| Formula | Symmetry | Case | Method | Result |
|---|---|---|---|---|
| intermetallic TaMo8 | I4/mmm | (1 1 0) surface, film thickness 6.7 Å | r²SCAN | surface formation energy 3.14 J/m² |
| intermetallic CoCu2Al4 | C2/m | (1 1 0) surface, film thickness 7.9 Å | GGA-PBEsol | surface formation energy 1.32 J/m² |
| intermetallic Co3Al4 | C2/m | - | HISS | electronic density of states near the Fermi level (within about 0.4 eV) 0.443 states/eV per atom |
| intermetallic Mg3Zn2In | - | (110) film, about 9 Å thick, orientation given in the ordered crystal's axes, with lithium in place of the outermost magnesium | r²SCAN | electronic density of states near the Fermi level (within about 0.2 eV) 0.339 states/eV per atom |